Calculated properties

BaCdF2Cl2 (R-3m), keeping the BaHgF2Cl2 lattice by HSE06@PBE -> calculated electronic band gap 5.12 eV